r²SCAN+rVV10 run on RhPt₅Zn₆ (space group P2/m), neutral Pt vacancy (next to 4 Pt and 8 Zn), 24-atom cell, chemical potentials of the pure elements (remark: doubtful: it includes the strain energy of another functional's geometry) finished: ΔE_f = 1.5 eV
PET-MAD-S 1.6 (machine-learned potential) run on V₄ZnC₂S (space group P6̄m2) (remark: without LO-TO splitting) finished: highest phonon wavenumber at q = 0 (without LO–TO splitting) = 655 cm⁻¹
PET-OMAD-S (machine-learned potential) run on SrCu₃Ge₂ (space group C2/m) finished: volume = 17 Å^3/atom
PET-MAD-S 1.6 (machine-learned potential) run on Sc₂GaSn₃ (space group I4₁/amd) finished: arithmetic mean of the Voigt and Reuss shear moduli = 38.72 GPa, modulus of elasticity (Hill average) = 96.26 GPa, elastic modulus C11 = 112.5 GPa, elastic modulus C12 = 59.69 GPa, elastic modulus C13 = 33.88 GPa, elastic modulus C33 = 91.92 GPa
HSE06 hybrid DFT run on calcium ferrate(IV) (space group Pnma), neutral O vacancy (4-fold site), periodic cell with 40 atoms finished: electron spin polarization in an energy window around E_F = 99.99 %, M_tot per cell = 34 μ_B, max. atomic spin moment m_s = 3.876 μ_B
M11 run on CdIn₂GeN₄ (space group I4̄2m) finished: theoretical largest gap near E_F = 6.281 eV, theoretical electronic gap between occupied and empty levels = 6.281 eV
MS1 run on Mg2SnSiP4 (space group I-4), Ge substituting for Sn, 1 in 8 finished: theoretical largest gap near E_F = 2.122 eV, theoretical electronic gap between occupied and empty levels = 2.122 eV
DFT (PBEsol) run on HfCoAl₂, thin (001)-oriented layer, ca. 13 Å thick, in the ordered crystal's own setting, outermost Al sites occupied by Sn finished: mean nearest-neighbor separation = 2.494 angstrom, thickness between the outermost atoms = 12.90 angstrom, nearest-neighbor distance between a substituted site and the rest of the film = 2.613 angstrom
HSE06 hybrid DFT run on Fe3Ir (space group Pmmn), (100) surface, 4.0 Å film finished: average DOS within approximately ±0.2 eV of the Fermi level = 0.444 states/eV per atom, electron spin polarization in an energy window around E_F = -37.18 %, max. atomic spin moment m_s = 3.374 μ_B
r²SCAN+D3(BJ) run on 2H-gallium monosulfide, Ta at the Ga position, site fraction 1/16 finished: a-axis length = 3.597 angstrom, lattice constant c = 15.52 angstrom, mean dopant–neighbour distance over the 4 closest atoms = 2.417 angstrom, volume change per atom = 1.093 %
r2SCAN meta-GGA run on Au₄CuInSn₆ (space group P1), neutral Sn vacancy (next to 3 Au and 1 Cu), 24-atom cell, chemical potentials of the pure elements (remark: doubtful) finished: ΔE_f = 0.3 eV
r²SCAN+D3(BJ)+SOC run on CaPdAuAg (space group I4̄m2), (100) surface plane, 8.3-Å-thick slab finished: average DOS within approximately ±0.2 eV of the Fermi level = 0.417 states/eV per atom
HSE06 hybrid DFT run on Ca₃InN₃ (space group P6₃/m) finished: a-axis length = 7.417 angstrom, lattice constant c = 5.049 angstrom, density ρ = 3.826 g cm⁻³, mean nearest-neighbor separation = 2.229 angstrom, smallest interatomic separation = 2.094 angstrom
r2SCAN meta-GGA run on USiSe (space group I4/mmm) (remark: doubtful: it relaxed to a cell whose proportions differ from the given one's by over 8%) finished: average DOS within approximately ±0.4 eV of the Fermi level = 0.780 states/eV per atom, electron spin polarization in an energy window around E_F = 72.55 %, max. atomic spin moment m_s = 2.025 μ_B
HSE06 hybrid DFT run on Ga₇P₆Sb (space group R3m), neutral P vacancy (site 4 of 6), periodic cell with 42 atoms finished: theoretical electronic gap between occupied and empty levels = 0.000 eV
r2SCAN meta-GGA run on Pb₂SnSSe₂ (space group Imm2), (100) surface plane, 8.4-Å-thick slab finished: ionization potential = 4.6 eV
r2SCAN meta-GGA run on PdZrAs₂ (space group P4/nmm), (101) surface plane, 14.2-Å-thick slab finished: workfunction = 4.9 eV
AM05 run on MgAg₅Ga₆ (space group C2/m), neutral Mg on the Ag site (next to 6 Ag and 6 Ga), 36-atom cell, chemical potentials of the pure elements (remark: doubtful: it includes the strain energy of another functional's geometry) finished: ΔE_f = -0.3 eV
PBEsol+D3(BJ) run on SrCuInSe₃ (space group P2₁/m), (010) surface plane, 8.1-Å-thick slab finished: electron affinity χ = 3.8 eV
GAM run on In₃Sn₃GaBi (space group Pmm2) (remark: doubtful: it includes the strain energy of another functional's geometry) finished: ΔE_mix vs. P4/mmm In₆GaBi and P4/mmm Sn₆GaBi = 24.39 meV atom⁻¹
r²SCAN+rVV10 run on alpha-molybdic oxide (space group Pnma), Se at the O position (site 3 of 3), dopant: Se, 2.08% finished: theoretical largest gap near E_F = 1.417 eV, theoretical electronic gap between occupied and empty levels = 1.417 eV [measured: undoped MoO3 (Pnma): band gap 2.9 eV (crystalline)]
r2SCAN meta-GGA run on TiSi₂NbC₄ (space group P3m1), neutral C vacancy (next to 1 Si and 3 Ti), periodic cell with 32 atoms finished: average DOS within approximately ±0.4 eV of the Fermi level = 0.269 states/eV per atom
HISS run on pentavanadium octasulfide (space group C2/m), Cl at the vanadium position (site 3 of 3), site fraction 1/10 finished: M_tot per cell = 14 μ_B, max. atomic spin moment m_s = 1.904 μ_B
DFT (PBEsol) run on Fe₂Cu₄AlIn₇ (space group C2) finished: volume = 17 Å^3/atom